| compound | method | remark | substitutional sulfur energy relative to the most stable sulfur state there [eV] | energy of substitutional S paired with an Cu-site vacancy, relative to the lowest-energy S state there [eV] | energy of interstitial or interstitialcy S above the most favourable S configuration there [eV] |
|---|---|---|---|---|---|
| sulfur diffusion along the Σ11 (113)[1-10] symmetric tilt grain boundary in face-centered cubic copper | RPBE | the same calculation in r2SCAN missed its lab check | 0.00 | 0.40 | 0.47 |